DFT results

* free-standing HfO2 slab (parent phase: polar orthorhombic Pca21, orientation: (101), cation layers: 6), polar axis c, with 1 × (OH⁻ added on the positive face and H⁺ added on the negative face) per 36 Å² cell: HSE06 on r²SCAN+rVV10 geometries (remark: not checked against measurements; the bare film is only metastable; sensitive to the arrangement of H) IE shift vs. bare film (from bulk E_v, avg. of both faces) -0.44 eV
* free-standing ZrO2 slab (parent phase: polar orthorhombic Pca21, orientation: (011), cation layers: 8), polar axis c, with 1 × (O replaced by NH) on each face per 38 Å² cell: one-shot HSE06 on r²SCAN+rVV10 orbitals and geometries (remark: not checked against measurements; the bare film is only metastable; it may have no barrier to the lower form; sensitive to the arrangement of H; only metastable) IE shift vs. bare film (from bulk E_v, avg. of both faces) -0.07 eV